DFT results

Formula  Symmetry  Case  Functional  Remark  Result
PtZrO4  P2_1/c, No. 14  -  r²SCAN  -  net magnetic moment 0.00 μB/atom
Ca3NbO5  C2/m, No. 12  -  HSE  -  volume 14.2 Å³/atom
MgOs2O6  R3  (01-12) surface  r²SCAN  may be polar  surface energy 1.52 J/m2
Ni3Mo7O20  Cmmm, No. 65  double counting: following, bands: r2scan, kelvin: 600  r2SCAN+DMFT at 600 K  -  magnetic ions' share of the states at the poorer edge of that gap 0.00 %
Be7B2C3  R3m  -  r²SCAN  -  bulk modulus 207 GPa
CuTiO2(TeO3)  P21/c  -  r2SCAN+rVV10  -  density 5.27 g/cm³; energy above competing phases 69 meV/atom; cohesive energy 5.05 eV/atom
YCu2Si  Cmcm, No. 63  -  r²SCAN  -  volume 16.9 Å³/atom
Cs4CuAlTe4  I222  -  r²SCAN  -  net magnetic moment 0.00 μB/atom
SbCN2S2F6  P-1, No. 2  -  r2SCAN+rVV10  -  volume 14.9 Å³/atom
copper diselenite (CuSe2O5)  C2/c, No. 15  -  r2SCAN+U+rVV10  -  shear modulus 19 GPa; Young's modulus 47 GPa
ordered Sc0.6In0.4N  R-3m, No. 166  -  r²SCAN  -  energy above competing phases 84 meV/atom; cohesive energy 5.35 eV/atom
K4AgCuGeF12  I41md  -  r2SCAN+U  -  net magnetic moment 0.00 μB/atom